DFT results

Calculations on Na4LiAt5 in R-3m with r²SCAN shifted to the HSE06 gap + spin-orbit coupling yield a calculated onset above band gap of 0.04 eV, an onset of direct absorption at 10 per μm of 4.02 eV, a direct absorption at 589 nm of 0.00 per μm and an efficiency of an ideal solar cell 0.5 μm thick by direct absorption of 10.9 %.
With r2SCAN, we obtain for KMoSbO6 in Ima2 an electron density of states mass of 9.7 m_e, an effective density of conduction states at 300 K of 7.6e+20 per cm³, a distance to the next conduction band of 0.18 eV, a hole mass of 2.6 m_e, a hole density of states mass of 3.7 m_e and an effective density of valence states at 300 K of 1.8e+20 per cm³.
With r2SCAN, we obtain for Y2MgIr5B2 in P4/mbm a mean Bader basin volume (Y) of 12.5 Å³, a mean Bader basin volume (Mg) of 5.1 Å³, a mean Bader basin volume (Ir) of 20.5 Å³ and a mean Bader basin volume (B) of 6.8 Å³.
With r2SCAN, we obtain for Li2HoIO6 in R-3 an electron effective mass of 0.99 m_e.